## low-density amorphous structure of InGaZnO4 at 5.24 grams per cubic centimetre, Ga atom (bonded to 4 O; 3.46 Å from the defect) at an O vacancy holding one H (charge -1; as H on metal; the missing O was bonded to 2 In and 1 Ga; nearest metals In at 1.6 Å, In at 2.0 Å, In at 2.9 Å, In at 3.5 Å and Ga at 3.5 Å)
HSE06 on r2SCAN geometries results
remark: such values missed their lab check; a learned potential made the glass; metals trap two of the electrons, and in HSE06 such forms are almost never as stable as charge +1
gallium-71 quadrupolar coupling C_Q: 16.7 MHz